| compound | symmetry | case | method | remark | result |
|---|---|---|---|---|---|
| rutile titania | No. 136 | substitutional Ir impurity at the Ti site (Ir<sub>Ti</sub>), spin-polarized, total moment 2 μB at charge state +3 and 3 μB at charge state +2 | DD-r2SCAN | the spin is unsure; depends on the cell's size; such values missed their lab check | E<sub>rel</sub> (q = +3, from the q = +2 geometry) 0.57 eV; Huang–Rhys S of the final charge state +3 after a vertical transition at the geometry of charge state +2 9.2; effective mode energy in charge state +3, one-dimensional +3/+2 configuration coordinate 48 meV; E<sub>rel</sub> (q = +2, from the q = +3 geometry) 0.60 eV; Huang–Rhys S of the final charge state +2 after a vertical transition at the geometry of charge state +3 9.6; effective mode energy in charge state +2, one-dimensional +3/+2 configuration coordinate 50 meV |
| elemental silicon | - | substitutional Pt adjacent to the C interstitial (Pt<sub>Si</sub>–C<sub>i</sub>), total magnetic moment 1 μB for q = +1 and 0 μB for q = 0, metastable configuration at q = +1 | DD-r2SCAN | the same atoms are lower as another defect; the spin is unsure; such values missed their lab check | E<sub>rel</sub> (q = +1, from the q = 0 geometry) 0.09 eV; Huang–Rhys S of the final charge state +1 after a vertical transition at the geometry of charge state 0 4.6; effective mode energy in charge state +1, one-dimensional +1/0 configuration coordinate 20 meV; E<sub>rel</sub> (q = 0, from the q = +1 geometry) 0.09 eV; Huang–Rhys S of the final charge state 0 after a vertical transition at the geometry of charge state +1 4.5; effective mode energy in charge state 0, one-dimensional +1/0 configuration coordinate 21 meV |
| indium gallium zinc oxide | No. 10 | F interstitial adjacent to the F interstitial (F<sub>i</sub>–F<sub>i</sub>), ordered-cation model, N↑ − N↓ equivalent to 0 μB at q = 0 and 1 μB at q = -1, q = 0 not in its lowest-energy configuration but a metastable one | DD-r2SCAN | a lower electronic state was found; it has rearranged away from the named sites; one charge is never the lowest (negative U); such values missed their lab check | E<sub>rel</sub> (q = 0, from the q = -1 geometry) 2.56 eV |
| beta-gallia | No. 12 | substitutional Zr impurity at the Ga site adjacent to the Ga vacancy (Zr<sub>Ga</sub>–V<sub>Ga</sub>), Ga sites with 4 O ligands, mean bond length 1.84 Å, and 4 O ligands, mean bond length 1.84 Å, net spin moment 2 μB when the charge is 0 and 1 μB when it is -1 | DD-r2SCAN | it has rearranged away from the named sites; one charge is never the lowest (negative U); such values missed their lab check | E<sub>rel</sub> (q = 0, from the q = -1 geometry) 1.38 eV; Huang–Rhys S of the final charge state 0 after a vertical transition at the geometry of charge state -1 35; effective mode energy in charge state 0, one-dimensional 0/-1 configuration coordinate 35 meV; E<sub>rel</sub> (q = -1, from the q = 0 geometry) 1.40 eV; Huang–Rhys S of the final charge state -1 after a vertical transition at the geometry of charge state 0 33; effective mode energy in charge state -1, one-dimensional 0/-1 configuration coordinate 37 meV |